Calculated properties

GdI4 (space group C2/m)
functional: r²SCAN+rVV10
theoretical band gap: 1.59 eV

VW4Se10 (space group R3m)
functional: DFT-HSE06
theoretical band gap: 0.08 eV

orthorhombic Zr2MnCaN4 (space group Cmcm, #63)
functional: DFT-HSE06
theoretical band gap: 0.38 eV

orthorhombic TiCu2S4 (space group Imma, #74)
functional: DFT-HSE06
theoretical band gap: 0.00 eV

triclinic C11H18O4 (space group P-1, #2)
functional: r²SCAN+rVV10
theoretical band gap: 5.25 eV

monoclinic BiCeK2Se4 (space group P2/m, #10)
functional: DFT-HSE06
theoretical band gap: 2.47 eV

Zn3InSb3 (space group R-3)
functional: r²SCAN+rVV10
theoretical band gap: 0.00 eV

orthorhombic AlCaBa2Ge2 (space group Ibam, #72)
functional: DFT-r2SCAN
theoretical band gap: 0.00 eV